{"formula": "Pd₂Si", "sg": "P6̄2m", "case": "free-standing (0001) slab, 1.25 nm thick,, [11̄00] transport at 300 K, slab of 7 atomic layers, each face cut at a mixed Pd–Si layer 1.75 Å above the next such layer", "xc": "RPBE on rescaled r2SCAN geometries", "remark": "not checked against measurements", "ballistic conductance per unit width [G₀/nm]": 4.06, "area-normalized ballistic conductance [×10¹⁵ S/m²]": 0.249, "ballistic conductance per area normalized to the bulk value": 0.703, "ratio of electrical conductivity to that of the bulk for a common constant relaxation time": 0.804}
{"formula": "product complex for the gas-phase ligand-exchange reaction GaH₂(C₂H₅) + AlH₃ → GaH₃ + AlH₂(C₂H₅)", "case": "spin multiplicity 1", "xc": "PW6B95-D3(BJ)//ωB97X-D3(BJ)", "remark": "not checked against measurements", "ΔH_298 with respect to the isolated reactants [kJ/mol]": -141.0}
{"formula": "aqueous conversion of [Sn(C2O4)2(H2O)2] (octahedral, singlet, ligand bound by 4 carboxyl O) to [Sn(C2O4)2(H2O)3] (pentagonal bipyramidal, singlet, ligand bound by 4 carboxyl O)", "case": "balanced by liquid water; ligand, in any protonation state: oxalate", "xc": "r2SCAN-D4/SMD//B3LYP-D4 with no outer waters", "remark": "not checked against measurements", "standard free energy change ΔG° at 25 °C [kJ/mol]": 8.0}
{"formula": "a-InGaZnO₄ with 6.9 surface OH sites per nm²", "case": "band of the skeletal bend at SiH2 bonded to N and O (mixed with the skeletal bend at C bonded to three C and N; rock of CH3 bonded to C; one mode per cell) at the reacting site before the step O-H* + O-SiH2(NHtBu)* → (O)2SiH2* + tBuNH2 (earlier: SiH2(NHtBu)2 binds at O-H and loses NHtBu as tBuNH2), cell area 1.2 nm²", "xc": "r2SCAN+rVV10", "remark": "such values missed their lab check in r2SCAN+rVV10; one small patch, and a learned potential made the glass", "harmonic normal-mode frequency [cm⁻¹]": 506, "harmonic wavenumber with deuterium substituted for hydrogen [cm⁻¹]": 445}
{"formula": "hydroxylated α-cristobalite SiO₂(101) (single silanols, 4.9 OH/nm²)", "case": "band of the O-H stretch of hydrogen-bonded OH bonded to Si (the higher in wavenumber of 2 such; one mode per cell) at the reacting site after the step Sn-O-H* + HfCl4 → Sn-O-HfCl3* + HCl (earlier: SnCl4 binds at O-H and loses Cl as HCl, then H2O replaces the grafted group's Cl with OH, releasing HCl (three times)), cell area 1.6 nm²", "xc": "r2SCAN+rVV10", "remark": "the product may have lower forms", "mean internuclear distance r of the bonds taking part in the stretch [Å]": 0.969, "axial component of the bond's Cartesian interatomic force constant [eV/Å²]": 45.9, "hydrogen-bonded H···O separation [Å]": 2.14}
{"formula": "In-Ga-O in the amorphous phase (In:Ga at. ratio 1:2)", "case": "In atom (neighbours O at 2.05, 2.06, 2.10, 2.18 and 2.27 Å; nearest metal Ga at 3.25 Å; 2.58 Å from the defect) at interstitial H (charge +1; as a hydroxyl; nearest metals Ga at 2.4 Å, In at 2.6 Å, Ga at 3.1 Å, Ga at 3.2 Å and In at 3.2 Å)", "xc": "r²SCAN", "remark": "not checked against measurements; a learned potential made the glass; includes a lasting rearrangement of the glass; without the cell's charged background, about 0.2 eV higher per unit of positive charge; with the core hole its sign may differ", "In 1s XPS binding energy shift (initial-state approximation) referenced to the mean of all In sites in the defect-free film [eV]": 0.21, "change in the atom's initial-state In 1s binding energy on introducing the defect [eV]": 0.42}
{"formula": "hydroxylated α-Al2O3(0001), with 15.3 bridging OH per nm²", "case": "C atom (in a molecule with no bond to the surface; bonded to 3 H and C; one of 3 alike) of intact adsorbed tBuCOOH, coverage 0.73 per nm²", "xc": "r2SCAN on r2SCAN+rVV10 geometries", "ground-state partial charge on C from Bader analysis [e]": 0.00, "Bader charge on C in the core-hole state, including the charge of the hole [e]": -1.08, "adsorbate's uptake of Bader electrons in response to core ionisation (overstates the charge transfer)": 0.05, "peak-to-peak variation of the initial-state carbon 1s shift among like atoms [eV]": 0.26}
{"formula": "h-BN", "sg": "P6₃/mmc", "case": "Mg_B-Hᵢ, at the measured lattice, charge -1, spin 1/2, about Cs symmetry, nucleus: N with 1 H at 1.02 Å, 2 B at 1.44 Å and 1 Mg at 2.17 Å, 3.69 Å from the atom with the most spin", "xc": "HSE06", "remark": "this charge is never the stable one", "¹⁴N isotropic hyperfine coupling constant [MHz]": 8.40, "¹⁴N dipolar HFCC A_dip (A∥ = A_iso + 2A_dip) [MHz]": 1.49, "¹⁴N quadrupole coupling constant e²qQ/h [MHz]": -1.57, "asymmetry of the EFG tensor": 0.78, "site spin magnetisation (Voronoi-cell integration) [electrons]": 0.028, "net s-electron spin within the atom's projector augmented-wave sphere [electrons]": 0.003}
{"formula": "ferroelectric orthorhombic HfO₂", "case": "Sc_Hf-Ta_Hf, charge -1, spin 1/2, about C1 symmetry, nucleus: Sc with 7 O at 2.12 to 2.34 Å, part of the defect, 3.67 Å from the atom with the most spin", "xc": "r2SCAN on HSE06 geometries", "remark": "transition-metal guests' couplings missed their lab check; the electron may be partly the host's own", "Fermi contact hyperfine coupling of ⁴⁵Sc [MHz]": 0.29, "axial ⁴⁵Sc HFC parameter b (A∥ = A_iso + 2b) [MHz]": 0.42}
{"formula": "ceria (CeO₂)", "case": "Gd_Ce center", "xc": "DD-RSH-CAM", "remark": "a further charge may be stable; this method missed its lab check", "highest stable charge state [e]": 3, "lowest stable charge state [e]": -1}
{"formula": "MgO", "case": "Na_Mg-Na_Mg, charge -1, spin 1/2, about C2v symmetry, nucleus: O with 4 Mg at 2.00 to 2.07 Å and 2 Na at 2.21 Å, 3.37 Å from the atom with the most spin", "xc": "PBEsol on HSE06 geometries", "remark": "HSE06, which gave the structure, may spread the hole too far", "a_iso(¹⁷O) [MHz]": -2.22, "¹⁷O dipolar hyperfine coupling T (A∥ = a_iso + 2T) [MHz]": -10.4, "¹⁷O quadrupole coupling constant [MHz]": -0.52, "site spin magnetisation (Voronoi-cell integration) [electrons]": 0.070}
{"formula": "AlN", "case": "Ca_Al-V_N, charge -2, atom: Al with 3 N at 1.92 to 1.98 Å, 1.9 Å from the defect", "xc": "r2SCAN ΔSCF", "remark": "such values missed their lab check, which had only other elements", "Al 2p core-level binding energy shift from the defect-free crystal [eV]": -1.72, "Al 2p initial-state CLS vs. defect-free bulk [eV]": -1.12, "screening contribution to the Al 2p binding-energy shift with respect to the pristine crystal [eV]": -0.60}